rev-vdW-DF2//r²SCAN+rVV10 run on ClF3 adsorption complex on OH-covered amorphous SiO2, with 4.1 OH groups/nm², coverage 0.69 per nm², intact (remark: the same calculation in r2SCAN+rVV10 missed its lab check; one small patch, and a learned potential made the glass; the surface is metastable, as it has a lower form) finished: E_ads (negative for stable adsorption) = -0.68 eV
scalar-relativistic CCSD(T) run on isolated system of one neutral carbon atom and one neutral chromium atom, lowest electronic state found, head-on collision, by centre-of-mass energy (remark: not checked against measurements) finished: internuclear separation at closest approach for E = 1 eV = 1.240 Å, internuclear separation at closest approach for E = 3 eV = 1.182 Å, internuclear separation at closest approach for E = 10 eV = 1.058 Å, internuclear separation at closest approach for E = 30 eV = 0.898 Å, internuclear separation at closest approach for E = 100 eV = 0.703 Å, internuclear separation at closest approach for E = 300 eV = 0.522 Å
r²SCAN+rVV10 run on MFM capacitor at V = 0 (film: Pca21 Hf0.5Zr0.5O2 (001), both electrodes: TiN (111) with Ti termination), 8 cation planes thick, ordered alloy, rock-salt TiN strained to fit the film, abrupt single-domain model, polarization counted from cubic fluorite, planes counted from the interface that the polarization points away from (remark: not checked against measurements; the film became distorted at an interface) finished: Bader charge averaged over the cations in cation plane 1 = 2.19 e, Bader charge averaged over the cations in cation plane 2 = 2.67 e, Bader charge averaged over the cations in cation plane 3 = 2.67 e, Bader charge averaged over the cations in cation plane 4 = 2.67 e, Bader charge averaged over the cations in cation plane 5 = 2.67 e, Bader charge averaged over the cations in cation plane 6 = 2.63 e
B2GP-PLYP-D3(BJ)//ωB97X-D3(BJ) run on the gas-phase ion-pair formation e⁻ + TiCl(OMe)2 → Ti(OMe)2⁺ + Cl⁻ + e⁻ (remark: not checked against measurements) finished: reaction threshold energy from thermochemistry at 0 K = 7.73 eV